The reaction [C4H12NSi]* + Ru(chd)(CO)3 → [C4H12NSi]Ru(chd)(CO)2* + CO (Ru(chd)(CO)3 = tricarbonyl(1,3-cyclohexadiene)ruthenium) at a full inhibitor layer of bis(dimethylamino)dimethylsilane (bound by SiMe2(NMe2)2 + H* → SiC4H12N* + C2H7N; 2.1 per nm²), less one molecule per cell, on a-SiO2 (4.1 OH/nm²) (surface cell area 1.45 nm²) was studied in rev-vdW-DF2//r2SCAN+rVV10 (remark: not checked against measurements; an unconfirmed saddle; one patch of a glass that a learned potential made; the reference layer relaxed to a lower form; the slab has a lower form), where its transition-state energy relative to the separated reactants equals 1.39 eV and its barrier height measured from the adsorbed state equals 2.02 eV.